Computed values

According to r2SCAN meta-GGA, Ga-doped wurtzite AlN with Ga on 8.33% of cation sites (stress-free, Al44Ga4N48 SQS supercell, one configuration) has a longitudinal sound speed along c at open circuit of 10.81 km/s.
According to r2SCAN-D4//PBE0-D3(BJ), the gas-phase reaction MoCl4(OiPr) → MoCl4 + OiPr (remark: not checked against measurements) has a bond dissociation enthalpy at 298 K of 240.6 kJ/mol.
According to DD-RSH-CAM, Nb_Si in zincblende silicon carbide (remark: less sure for a partly filled d or f shell) has a transition level above valence band (+1/0) of 2.37 eV and a transition level below conduction band (+1/0) of 0.08 eV.
At the HSE06 hybrid DFT level, a single N-for-O substitution in an amorphous oxide with cation composition In:Ga:Zn = 2:1:1 (where the host O had one 1.94 Å bond to Zn and three bonds to In of 2.12, 2.14 and 2.19 Å) (remark: a learned potential made the glass; not checked against measurements, and a related check on crystals missed; a single hole may be bound too weakly; one site in one model) shows a transition level below conduction band (+1/0) of 0.56 eV, a transition level below conduction band (0/-1) of 1.18 eV, a transition level above valence band (+1/0) of 1.74 eV and a transition level above valence band (0/-1) of 1.12 eV.
At the RPBE level, gallium oxide (Ga2O3) [C2/m] (β-Ga2O3 structure, b < c < a, β = 104°, uniaxial tensile stress along [101]) (remark: the same calculation in r2SCAN missed its lab check) shows an ideal tensile strength (first peak of the true stress) of 7.13 GPa.
According to r2SCAN+rVV10, Au on Pt's site beside a vacancy of Se in free-standing monolayer 1T-PtSe2 (remark: depends on the cell's size; not checked against measurements) has a formation energy when neutral (from fcc Au, fcc Pt and solid Se) of 3.14 eV.
According to PBEsol on r2SCAN geometries, B at an Ta site in a-Ta36Si14N50 (averaged over sites) (remark: not checked against measurements; a learned potential made the glass; some hops differ from the host atom's; only 1 site gave a value; sites were chosen for an easy hop of the host's atom) has a binding energy to a neighbouring Ta vacancy (positive if they attract) of -0.02 eV and an activation energy of the vacancy hop relative to Ta's own (barrier difference less binding) of -0.29 eV.
According to DFT-LDA, tetragonal (P42/nmc) ZrO2 with Ga on 12.5% of the cation sites and Nb on 12.5% of the cation sites (stress-free, one quasi-random Zr24Ga4Nb4O64 cell) (remark: not checked against measurements; the tetragonal cell is distorted, and is tetragonal only on average) has a shortest edge of the pseudocubic cell of 4.991 Å, a middle edge of the pseudocubic cell of 4.993 Å and a longest edge of the pseudocubic cell of 5.157 Å.
At the a collision-limit estimate on ωB97M-V//PBE0-D3(BJ) with Lindemann falloff level, the gas-phase reaction Nb((CH3)3CN)(N(CH3)2)3 → Nb(N(CH3)2)3 + (CH3)3CN (remark: not checked against measurements; unsure, as CCSD(T) disagrees; a species has a lower, rearranged form) shows a log10 of an upper bound on the rate constant in s⁻¹ (300 °C, in 100 Pa of N2) of -28.4.
According to HISS, substitutional N at the O site in low-density amorphous InGaZnO4 (ρ = 5.24 g/cm³) (O site, first coordination shell in the undefected structure: 2 Zn (1.86, 1.89 Å) + 1 In (2.05 Å)) (remark: a learned potential made the glass; not checked against measurements, and a related check on crystals missed; a single hole may be bound too weakly; one site in one model) has an effective correlation energy U of 1.26 eV.
According to B3LYP-D4/C-PCM with no outer waters, [Ir(NH3)(OH)(H2O)4]²⁺(aq) (singlet state, octahedral geometry) has a bond length from Ir to ammonia of 2.050 Å, a bond length from Ir to hydroxide of 2.001 Å, a shortest bond length from Ir to water of 2.068 Å and a longest bond length from Ir to water of 2.137 Å.
At the PBEsol on r2SCAN geometries level, an extra Ru atom in amorphous Zr2Al2O7 (charge +2, Fermi level at mid-gap, mean over cells' lowest sites) (remark: not checked against measurements; a learned potential made the glass; the glass settled further in some cells) shows a solution energy (against bulk Ru) of 2.75 eV and a solution energy (against a free Ru atom) of -5.01 eV.
At the r2SCAN meta-GGA level, oxygen-deficient tetragonal Hf0.75Zr0.25O2 (P42/nmc), 6.25% of O sites vacant with no charge compensation (stress-free, Hf24Zr8O60 SQS supercell, one configuration) (remark: not checked against measurements; the tetragonal cell is distorted, and is tetragonal only on average; the cell is held, and may deform if free) shows a mean optical permittivity of 5.75.
At the transition-state theory on optB88-vdW//r2SCAN+rVV10 level, the reaction O-H* + SiMe2(NMe2)2 → O-SiMe2(NMe2)* + HNMe2 (SiMe2(NMe2)2 = bis(dimethylamino)dimethylsilane) on amorphous SiO2 with 4.1 OH per nm² (1.45 nm² cell, gas at 10 Pa) (remark: r2SCAN+rVV10 missed its lab check on sticking probabilities; one patch of a glass that a learned potential made; the slab has a lower form) shows a Arrhenius activation energy of the reaction from the adsorbed state (250 °C) of 0.56 eV, a log10 of the rate constant of the reaction from the adsorbed state in s⁻¹ (250 °C) of 5.9, a log10 of the reverse rate constant in s⁻¹ (250 °C) of 1.1 and a log10 of the reaction probability per collision (250 °C) of -1.1.
According to PBEsol on r2SCAN geometries, the recoil ejection of SiF from the surface of F-substituted H:Si(100)-(2×1) (6.8 F/nm² replacing H, originally one H per dimer atom) (entire SiF fragment knocked perpendicularly away from the surface, initially held by 3 Si–Si bonds with its Si atom 1.51 Å lower than the highest atom, lateral cell area 1.18 nm², 0 K) (remark: the same calculation in r2SCAN missed its lab check on differences between elements' cohesive energies) has a frozen-atom removal energy (to take neutral SiF far away with every atom frozen) of 6.13 eV.
According to rev-vdW-DF2, the reaction cyclo[C(CF3)CHC(CF3)OSiHO]* → SiHOC(CF3)(CHC(CF3)(O))* on Cu(111) (remark: this method missed its lab check) has an activation barrier from the adsorbed reactant of 1.00 eV.
At the r2SCAN+rVV10 level, a Cl atom (bonded to Al, and to Si of the surface) of intact adsorbed AlMe2Cl on Si-terminated bare CoSi2(111) surface (outermost trilayer Si-Co-Si) (adsorption density 0.91 nm⁻²) (remark: at best metastable, as a reacted form is lower) shows a bond length Cl-Al of 2.44 Å, a bond length Cl-Si (to the surface) of 2.21 Å and a height above the adsorbate-free surface's top heavy atom of 2.2 Å.
At the HSE06 on r2SCAN geometries level, the perfect dislocation with an angle of 60° between Burgers vector and line direction in gallium arsenide (GaAs) [F-43m] (Burgers vector 1/2⟨110⟩, line along ⟨110⟩, glide plane (111), core structure: glide set, with a 5/7 ring and a single period, dipole array with cores 20 Å apart) (remark: not checked against measurements) shows a line energy (core and elastic parts, mean of the As and Ga cores) of 0.959 eV/Å.
According to scalar-relativistic r2SCAN, an isolated system of one neutral boron atom and one neutral argon atom (for the lowest-energy unrestricted determinant found) has a net number of unpaired spins (0.07 Å apart) of 5, a net number of unpaired spins (0.1 Å apart) of 3, a net number of unpaired spins (0.125 Å apart) of 3, a net number of unpaired spins (0.15 Å apart) of 3, a net number of unpaired spins (0.2 Å apart) of 3 and a net number of unpaired spins (0.25 Å apart) of 3.
According to harmonic transition-state theory on r2SCAN+rVV10//rev-vdW-DF2, the reaction Mo(N(CH3)2)* + H* → Mo* + HN(CH3)2* on Mo(111) (remark: the same calculation in rev-vdW-DF2 missed its lab check on barriers) has a log10 of the backward rate constant in s⁻¹ (300 °C, per site at unit coverages) of 7.7.
According to HSE06 hybrid DFT, C_S in zincblende cadmium sulfide (remark: a charge may not be stable) has a transition level above valence band (-1/-2) of 1.99 eV and a transition level below conduction band (-1/-2) of 0.11 eV.
At the HSE06 on r2SCAN geometries level, an O atom (of a hydroxyl; neighbours In at 2.19 Å (which has 7 O), In at 2.29 Å (4 O), In at 2.43 Å (5 O); H at 1.000 Å; 1.0 Å from the defect) at interstitial H (charge -1; as a hydroxyl; nearest metals In at 2.5 Å, Zn at 2.6 Å, In at 2.7 Å, In at 2.9 Å and In at 2.9 Å) in indium zinc oxide (amorphous, 2 In per 1 Zn) (remark: such values missed their lab check; a learned potential made the glass; it may ionize in a larger cell; metals trap two of the electrons, and in HSE06 such forms are almost never as stable as charge +1; includes a lasting rearrangement of the glass) shows a quadrupole coupling C_Q of ¹⁷O of -4.59 MHz and a field-gradient asymmetry η of 0.26.
At the ωB97M-V//ωB97X-D3(BJ) level, gaseous AuI2 (name: gold diiodide) (remark: not checked against measurements; includes a large, rough spin-orbit shift; probably a little low, as the bonds to iodine come out too short) shows a vertical electron affinity of 4.14 eV and an anion vertical detachment energy of 4.29 eV.
At the transition-state theory on r2SCAN+rVV10 level, one HF molecule in amorphous Si-O-C network in which 9% of the atoms are C and none are H (model stoichiometry Si42C10O64) (one amorphous cell, at its Si9O9 ring bottleneck, nearest atom 2.42 Å from the center in the gas-free matrix, minimum penetrant–matrix distance H–O 1.57 Å) (remark: not checked against measurements; the glass is a bond-switching model; may hold only below about 10^3 Pa; for the intact gas, which may also react with the glass; uncertain by an order of magnitude or more; a real film may be far more permeable) shows a log10 of the permeability in mol/(m s Pa) (that cell's, dilute gas, 25 °C) of -12.0.